Computed values

At the DFT (PBEsol) level, V4GaGe (P4/mmm) shows a lowest ω_opt(Γ) (< 0 if imaginary) of 135.9 cm⁻¹, an ab-plane electron-phonon resistivity at 300 K of 25.86 μΩ cm, a phonon contribution to the c-axis resistivity at 300 K of 71.59 μΩ cm, a total EPC strength λ of 0.283 and a mean free path of electrons at 300 K of 4.768 nm.